Formula, Symmetry, Functional, Result
Ti2Ag, I4/mmm, DFT (r2SCAN), ⟨V_Bader⟩(Ti) 14.0 Å³; ⟨V_Bader⟩(Ag) 21.9 Å³
AgCl4F, C2/c, r²SCAN+rVV10, ⟨V_Bader⟩(Ag) 20.2 Å³; ⟨V_Bader⟩(Cl) 26.2 Å³; ⟨V_Bader⟩(F) 12.6 Å³
HfCo2Ga5, I4/mmm, DFT (r2SCAN), ⟨V_Bader⟩(Hf) 14.7 Å³; ⟨V_Bader⟩(Co) 12.2 Å³; ⟨V_Bader⟩(Ga) 14.9 Å³
CaFeP2O7, P21/c, r²SCAN+U, ⟨V_Bader⟩(Ca) 12.3 Å³; ⟨V_Bader⟩(Fe) 10.6 Å³; ⟨V_Bader⟩(P) 2.7 Å³; ⟨V_Bader⟩(O) 15.0 Å³
NbWMo2B4, Amm2, DFT (r2SCAN), ⟨V_Bader⟩(Nb) 11.7 Å³; ⟨V_Bader⟩(W) 13.4 Å³; ⟨V_Bader⟩(Mo) 12.9 Å³; ⟨V_Bader⟩(B) 8.4 Å³
C8H14O10, P21/c, r²SCAN+rVV10, ⟨V_Bader⟩(C) 6.1 Å³; ⟨V_Bader⟩(H) 3.5 Å³; ⟨V_Bader⟩(O) 16.8 Å³
CaAu2Sn3, C2/m, DFT (r2SCAN), ⟨V_Bader⟩(Ca) 14.7 Å³; ⟨V_Bader⟩(Au) 27.6 Å³; ⟨V_Bader⟩(Sn) 25.6 Å³
BaLa2YRu, P4/mmm, DFT (r2SCAN), ⟨V_Bader⟩(Ba) 37.7 Å³; ⟨V_Bader⟩(La) 35.2 Å³; ⟨V_Bader⟩(Y) 34.0 Å³; ⟨V_Bader⟩(Ru) 39.3 Å³
Cs2TiO(P2O7), Pnma, DFT (r2SCAN), ⟨V_Bader⟩(Cs) 37.5 Å³; ⟨V_Bader⟩(Ti) 8.1 Å³; ⟨V_Bader⟩(P) 2.9 Å³; ⟨V_Bader⟩(O) 17.8 Å³
Pd8Te, I4/mmm, DFT (r2SCAN), ⟨V_Bader⟩(Pd) 15.3 Å³; ⟨V_Bader⟩(Te) 17.9 Å³
Ba2Sr2In2N, I41/amd, DFT (r2SCAN), ⟨V_Bader⟩(Ba) 29.7 Å³; ⟨V_Bader⟩(Sr) 22.6 Å³; ⟨V_Bader⟩(In) 49.8 Å³; ⟨V_Bader⟩(N) 20.9 Å³
As2Se2S, C2/m, r²SCAN+rVV10, ⟨V_Bader⟩(As) 17.9 Å³; ⟨V_Bader⟩(Se) 30.1 Å³; ⟨V_Bader⟩(S) 22.7 Å³
Pb3US6, P21/c, r²SCAN+rVV10, ⟨V_Bader⟩(Pb) 24.1 Å³; ⟨V_Bader⟩(U) 17.4 Å³; ⟨V_Bader⟩(S) 28.3 Å³
cubic ye'elimite (Ca4Al6O12(SO4)), I-43m, DFT (r2SCAN), ⟨V_Bader⟩(Ca) 14.1 Å³; ⟨V_Bader⟩(Al) 3.5 Å³; ⟨V_Bader⟩(S) 3.7 Å³; ⟨V_Bader⟩(O) 20.1 Å³
Sc4SiSeS2, P2/m, DFT (r2SCAN), ⟨V_Bader⟩(Sc) 11.1 Å³; ⟨V_Bader⟩(Si) 28.8 Å³; ⟨V_Bader⟩(Se) 28.2 Å³; ⟨V_Bader⟩(S) 25.8 Å³
tetragonal YNbO4, I41/a, DFT (r2SCAN), ⟨V_Bader⟩(Y) 11.8 Å³; ⟨V_Bader⟩(Nb) 9.8 Å³; ⟨V_Bader⟩(O) 13.2 Å³